Simulation summary

Task: estimate the HSE06 hybrid DFT result for a Si vacancy near the interface of SiO2 on 4H-SiC(11-20) (3.8 Å into the 4H-SiC from interface 1, at a site bonded to 4 C) (remark: one site in one model; this method missed its lab check).
Answer: (-2/-3) charge transition level above the VBM of amorphous SiO2 5.28 eV and trap depth below the conduction band of amorphous SiO2, -2/-3 transition 2.20 eV